Calculated properties

LDA on r2SCAN+rVV10 geometries predicts that a slab model of the monoclinic ZrO2 (111) surface (P21/c, free-standing, 3 cation layers) (4 H2O adsorbed on each surface per 49 Å² cell) (remark: not checked against measurements; sensitive to the arrangement of H) has an absolute vacuum-level difference between the two surfaces of 0.00 eV.

PBEsol on r2SCAN+rVV10 geometries predicts that a t-HfO2 (101) slab in vacuum (P42/nmc, 5 cation layers) (indices for (a, b, c) = (3.6, 3.6, 5.2) Å, substitutional NH on O sites, 2 per 45 Å² on each side) (remark: not checked against measurements; it may have no barrier to the lower form; sensitive to the arrangement of H; only metastable) has an absolute vacuum-level difference between the two surfaces of 0.00 eV.